DFT results

Compound & Space group & Theory & Screening wavenumber [Å⁻¹] \\
\hline
Rb2GeF6 (rubidium hexafluorogermanate) & Immm, orthorhombic & a fit to the RPA's screening (on r²SCAN's bands) & 1.39 \\
Hg2GeTe4 & I-4, tetragonal & a fit to the RPA's screening (on r²SCAN's bands) & 1.15 \\
low-cristobalite aluminium orthophosphate & - & a fit to the RPA's screening (on r²SCAN's bands) & 1.34 \\
Zn2Ti3O8 & P21, monoclinic & a fit to the RPA's screening (on r²SCAN's bands) & 1.30 \\
MgSe & P42/mnm & a fit to the RPA's screening (on r²SCAN's bands) & 1.12 \\
KClO3 (potassium chlorate(V)) & P-43m, cubic & a fit to the RPA's screening (on r²SCAN's bands) & 1.33 \\
chalcopyrite lithium gallium ditelluride & I-42d, tetragonal & a fit to the RPA's screening (on r²SCAN's bands) & 1.11 \\
Ga2O3 (gallium sesquioxide) & C2/m, monoclinic & a fit to the RPA's screening (on r²SCAN's bands) & 1.35 \\
Tl2Hg2Cd4Te7 & Cm, monoclinic & a fit to the RPA's screening (on r²SCAN's bands) & 1.12 \\
Mg3MoN4 & P1, triclinic & a fit to the RPA's screening (on r²SCAN's bands) & 1.40 \\
wurtzite magnesium telluride & - & a fit to the RPA's screening (on r²SCAN's bands) & 1.09 \\
NbO2F (niobium dioxide fluoride) & R-3m, rhombohedral & a fit to the RPA's screening (on r²SCAN's bands) & 1.18 \\
ZnBe2Si3N6 & C222 & a fit to the RPA's screening (on r²SCAN's bands) & 1.48 \\
KCN (potassium cyanide) & P63mc, hexagonal & a fit to the RPA's screening (on r²SCAN's bands) & 1.25 \\
Cs2SnI4 & Cmce, orthorhombic & a fit to the RPA's screening (on r²SCAN's bands) & 1.02 \\
clinopyroxene MgGeO3 & C2/c & a fit to the RPA's screening (on r²SCAN's bands) & 1.42 \\